When As<sub>2</sub>CoZr<sub>2</sub> (P6<sub>3</sub>/mmc, hexagonal) is calculated with DFT-PBEsol, the frequency of the lowest Γ-point optical mode (negative values denote imaginary frequencies) is -143.4 cm-1.

When CuIr<sub>3</sub>Si<sub>4</sub>Ti<sub>2</sub> (P-4m2, tetragonal) is calculated with DFT-HSE06, the frequency of the lowest Γ-point optical mode (negative values denote imaginary frequencies) is 57.75 cm-1.

When Ga<sub>5</sub>In<sub>2</sub>PSb<sub>6</sub> (R3m, rhombohedral) is calculated with PET-OMAD-S (machine-learned potential), the frequency of the lowest Γ-point optical mode (negative values denote imaginary frequencies) is 22.64 cm-1.

We ran PET-OMat-S (machine-learned potential) on CaMnMoP<sub>2</sub> (I-4m2, tetragonal) and found that its frequency of the lowest Γ-point optical mode (negative values denote imaginary frequencies) is 151.9 cm-1.

We ran DFT-PBEsol on LaPZn (P6<sub>3</sub>/mmc, hexagonal) and found that its frequency of the lowest Γ-point optical mode (negative values denote imaginary frequencies) is 76.54 cm-1.

We ran DFT-r2SCAN on H<sub>6</sub>ITl (R-3m, rhombohedral) and found that its frequency of the lowest Γ-point optical mode (negative values denote imaginary frequencies) is -1748 cm-1.

When AlCu<sub>6</sub>Sn (P-6m2, hexagonal) is calculated with DFT-PBEsol, the frequency of the lowest Γ-point optical mode (negative values denote imaginary frequencies) is 100.1 cm-1.

We ran PET-OMat-S (machine-learned potential) on Au2SnSb (P-6m2) and found that its frequency of the lowest Γ-point optical mode (negative values denote imaginary frequencies) is 44.17 cm-1.

When Ir<sub>5</sub>MnTi<sub>2</sub> (Amm2, orthorhombic) is calculated with PET-OMat-S (machine-learned potential), the frequency of the lowest Γ-point optical mode (negative values denote imaginary frequencies) is 78.38 cm-1.

When elemental chlorine (Cmce, orthorhombic) (at 3 GPa) is calculated with r²SCAN+D3(BJ), the frequency of the lowest Γ-point optical mode (negative values denote imaginary frequencies) is 65.32 cm-1.

When C<sub>3</sub>Lu<sub>2</sub>W<sub>2</sub> (C2/m, monoclinic) is calculated with SevenNet-l3i5 (machine-learned potential), the frequency of the lowest Γ-point optical mode (negative values denote imaginary frequencies) is 108.4 cm-1.

We ran MACE-MPA-0 (machine-learned potential) on Ge<sub>4</sub>Li<sub>4</sub>Y<sub>3</sub> (Immm, orthorhombic) and found that its frequency of the lowest Γ-point optical mode (negative values denote imaginary frequencies) is 50.70 cm-1.

When Au<sub>2</sub>NiPd<sub>3</sub> (P4/mmm, tetragonal) is calculated with DFT-PBEsol, the frequency of the lowest Γ-point optical mode (negative values denote imaginary frequencies) is 63.15 cm-1.

When IrScSi<sub>3</sub> (I4mm, tetragonal) is calculated with PET-OMat-S (machine-learned potential), the frequency of the lowest Γ-point optical mode (negative values denote imaginary frequencies) is 107.7 cm-1.

When AlGa<sub>3</sub>PSb<sub>3</sub> (Pmm2, orthorhombic) is calculated with PET-MAD-S 1.6 (machine-learned potential), the frequency of the lowest Γ-point optical mode (negative values denote imaginary frequencies) is 56.18 cm-1.

We ran SevenNet-0 (machine-learned potential) on Zn5Se4Te (R3m) and found that its frequency of the lowest Γ-point optical mode (negative values denote imaginary frequencies) is 30.22 cm-1.

When AlFeGa (I4mm, tetragonal) is calculated with PET-OMat-S (machine-learned potential), the frequency of the lowest Γ-point optical mode (negative values denote imaginary frequencies) is 198.3 cm-1.

We ran SevenNet-l3i5+D3(BJ) (machine-learned potential) on C<sub>6</sub>H<sub>3</sub>F<sub>3</sub> (C2/c, monoclinic) (at 6 GPa) (remark: doubtful: it relaxed to a cell whose proportions differ from the given one's by over 8%) and found that its frequency of the lowest Γ-point optical mode (negative values denote imaginary frequencies) is -34.26 cm-1.

We ran WC on BaFScTe<sub>2</sub> (P4/mmm, tetragonal) and found that its frequency of the lowest Γ-point optical mode (negative values denote imaginary frequencies) is 45.55 cm-1.

When Hf<sub>3</sub>Pd<sub>2</sub>Sn<sub>3</sub> (P-62m, hexagonal) is calculated with PET-MAD-S 1.6 (machine-learned potential), the frequency of the lowest Γ-point optical mode (negative values denote imaginary frequencies) is 66.73 cm-1.

When BaMoO<sub>6</sub>Sb (P312, trigonal) is calculated with PET-OMat-S (machine-learned potential), the frequency of the lowest Γ-point optical mode (negative values denote imaginary frequencies) is 92.01 cm-1.

We ran r²SCAN+D3(BJ) on gray As (R-3m) (-1% uniaxial strain along [1-100]) and found that its frequency of the lowest Γ-point optical mode (negative values denote imaginary frequencies) is 190.6 cm-1.

When Co3Zn2Si (P-3m1) is calculated with PET-OMat-S (machine-learned potential), the frequency of the lowest Γ-point optical mode (negative values denote imaginary frequencies) is 162.1 cm-1.

When V3PdN (Pm-3m) is calculated with BEEF-vdW, the frequency of the lowest Γ-point optical mode (negative values denote imaginary frequencies) is 158.9 cm-1.